Ca₃SeO₆ [R3̄, No. 148] / TASK / conduction-band effective mass 1.07 m₀
CaTe [R3̄m, No. 166] / r²SCAN+D3(BJ) / conduction-band effective mass 0.95 m₀
PbCd₃Te₄ [R3m, No. 160] / LAK / conduction-band effective mass 0.19 m₀
BeMg3TeS3 [Amm2] / r2SCAN / conduction-band effective mass 0.35 m₀
LaAlTa₂O₈ [I4̄, No. 82] / PBEsol / conduction-band effective mass 1.75 m₀
CaMg₂S₃ [C2/m, No. 12] / WC (remark: doubtful) / conduction-band effective mass 0.45 m₀
BaAgCrTe₃ [P2₁/m, No. 11], moments aligned ferromagnetically / MS1 (remark: doubtful) / conduction-band effective mass 1.10 m₀
Li₄CdN₂ [C2/m, No. 12], (0001)-plane biaxial strain: +2.4%, cell clamped out of plane / LDA (remark: doubtful) / conduction-band effective mass 0.63 m₀